First-principles data

Os/W(100) (single adatom) by transition-state theory on r2SCAN+rVV10 (remark: this method missed its lab check on barriers; the slab's magnetism may be an artefact) => jump rate per path in the next-easiest direction after the easiest at 25 °C 4.2e-23 s⁻¹, jump rate per path in the next-easiest direction after the easiest at 100 °C 3.9e-16 s⁻¹, jump rate per path in the next-easiest direction after the easiest at 250 °C 3.4e-08 s⁻¹, jump rate per path in the next-easiest direction after the easiest at 400 °C 0.00088 s⁻¹